DFT (r2SCAN) predicts that K2CaZr3O8 (R3m) has an electron band mass of 2.10 m₀.
r2SCAN+U predicts that SrCo2V2O8 (I41cd) has an electron band mass of 8.60 m₀.
r2SCAN+rVV10 gives PbSnCl$_4$ (P2$_1$/c) an electron band mass of 0.85 m₀.
DFT (r2SCAN) predicts that Li8ReO6 (R-3) has an electron band mass of 5.90 m₀.
DFT (r2SCAN) gives CdZnO2 (P3m1) an electron band mass of 0.12 m₀.
r2SCAN+U gives Rb$_2$BaFeO$_4$ (I$\bar{4}$) an electron band mass of 5.20 m₀.
r2SCAN+rVV10 gives RhSbBr$_6$ (C2) an electron band mass of 1.70 m₀.
r2SCAN+rVV10 gives Sr$_4$As$_2$O (I4/mmm) an electron band mass of 0.31 m₀.
r2SCAN+rVV10 predicts that CsAtF (I4/mmm) has an electron band mass of 0.86 m₀.
DFT (r2SCAN) gives Ca$_3$Ga$_3$SbSi$_2$O$_{14}$ (P321) an electron band mass of 0.47 m₀.
r2SCAN+rVV10 predicts that ordered Cs$_{0.5}$Na$_{0.5}$NpCl$_4$ (C2/m) has an electron band mass of 15.00 m₀.
r2SCAN+rVV10 gives C$_{12}$H$_{20}$N$_2$OSi (P2$_1$) an electron band mass of 19.00 m₀.
r2SCAN+rVV10 gives ZrCl$_3$ (C2/m) an electron band mass of 3.10 m₀.
DFT (r2SCAN) predicts that RaSrTa$_2$O$_7$ (Immm) has an electron band mass of 0.50 m₀.
r2SCAN+U gives Li4CrO4 (Cmcm) an electron band mass of 3.70 m₀.
DFT (r2SCAN) predicts that K$_3$NpSi$_2$O$_8$ (C2/m) has an electron band mass of 22.00 m₀.